PBEsol run on Ga₅AlAs₆ (space group Cm) finished: mean electron effective mass = 0.04 electron masses
LDA run on ZnSnO₃ (space group R32), -3.6% biaxial strain parallel to (0001), zero out-of-plane strain finished: mean electron effective mass = 0.19 electron masses
PBEsol run on NaAg₃I₄ (space group P4̄3m) finished: mean electron effective mass = 0.21 electron masses
r²SCAN run on LaBiAl₂O₆ (space group P3̄m1) finished: mean electron effective mass = 0.49 electron masses
PBEsol run on Pb₂ScNbO₆ (space group P4/mmm) (remark: doubtful) finished: mean electron effective mass = 0.43 electron masses
r2SCAN+rVV10 run on ScAlO3 (space group Cm) finished: mean electron effective mass = 2.15 electron masses
LDA run on ordered Sn₀.₂₅Si₀.₇₅O₂ (space group C2/m) finished: mean electron effective mass = 0.39 electron masses
r²SCAN run on LaLuAl₂O₆ (space group P3̄m1), P = 3 GPa finished: mean electron effective mass = 0.40 electron masses
optB88-vdW run on ZnHfO₃ (space group R3c), sheared by +3% between the [112̄0] and [0001] axes finished: mean electron effective mass = 0.40 electron masses
PBE+D3(BJ) run on PbSnPSb (space group R3m) finished: mean electron effective mass = 0.36 electron masses
LDA run on ZnGeO2 (space group Cmc21) finished: mean electron effective mass = 0.34 electron masses
PBEsol+D3(BJ) run on ordered Si₀.₅Ge₂.₅N₄ (space group Pm), (001) biaxial strain, ε = +1.5% finished: mean electron effective mass = 0.28 electron masses
LDA run on BaSrTi₂O₆ (space group P4/mmm), +3% biaxial strain parallel to (001), zero out-of-plane strain finished: mean electron effective mass = 0.57 electron masses
PBEsol run on Mg2Zn3O5 (space group Cm), +2.4% biaxial strain in the (001) plane, other dimensions held finished: mean electron effective mass = 0.22 electron masses
rev-vdW-DF2 run on HfSnS4 (space group P3m1), +2.25% shear strain between [1-100] and [11-20] finished: mean electron effective mass = 0.56 electron masses
PBEsol run on Al2Se3 (space group R-3c), on the lattice of Al2S3 finished: mean electron effective mass = 0.34 electron masses